First-principles data

According to DFT (r2SCAN), ordered In0.6Al0.4P0.6Sb0.4 in R3m, no. 160 (remark: without LO-TO splitting) has a top zone-centre optical mode of 429 cm^-1.
At the DFT (r2SCAN) level, CrMoV2 in Fm-3m, no. 225 shows an electronic DOS in a window of about ±0.2 eV centered on the Fermi energy of 0.849 states/eV per atom and an avg. Fermi velocity vF of 5.066 10⁵ m/s.
According to vdW-DF3-opt1, ZrZnK2S4 in P2/m, no. 10 has a directional harmonic mean hole mass ⟨1/mh*⟩⁻¹ of 0.582 mₑ.
According to r2SCAN+D3(BJ)-ATM, ThLi2Rb2O4 in C2/m, no. 12 (biaxially strained by +0.75% in the (010) plane) has an atomic volume of 16.1 Å³ per atom.
According to DFT (PBEsol), V2HfC2 in R-3m, no. 166 has an E_f of -0.61 eV/atom.
At the vdW-DF-C09 level, AlSc2N3 in I4/mmm, no. 139 (under uniaxial strain of +2.25% in the [001] direction, other dimensions fixed) shows a strain energy per atom of 6.290 meV atom⁻¹ and a stress along the uniaxial loading direction (positive for tension) of 8.157 GPa.
According to PET-OMAD-S (machine-learned potential), MgHg2S3 in P3m1 has a G_VRH of 14.32 GPa, a Hill-averaged Young's modulus of 39.69 GPa, an elastic modulus C11 of 78.94 GPa, an elastic modulus C12 of 53.18 GPa, an elastic modulus C13 of 42.73 GPa and an elastic modulus C33 of 85.79 GPa.
At the DFT (PBEsol) level, ordered Mg0.5Hg0.5Si0.5Ge0.5P2 in I-4, no. 82 shows an average electron effective mass of 0.26 mₑ.
According to DFT (PBEsol), L12-ordered CuAu3 (biaxially strained by -2% in the (110) plane) (remark: doubtful: the k-mesh, or the interpolation on it, may be too coarse) has an electronic DOS in a window of about ±0.2 eV centered on the Fermi energy of 0.280 states/eV per atom and an avg. Fermi velocity vF of 8.673 10⁵ m/s.
According to DFT-LDA, AlWNbTi in P4mm, no. 99 has an E_f of -0.23 eV/atom.
According to DFT (PBEsol), IrSnNaH6 in P3m1, no. 156 (remark: without LO-TO splitting) has a top zone-centre optical mode of 2010 cm^-1.
According to mBEEF, ordered Ga0.5Al0.5BN2 in R3m, no. 160 (biaxially strained by -1% in the (0001) plane) has an atomic volume of 8.2 Å³ per atom.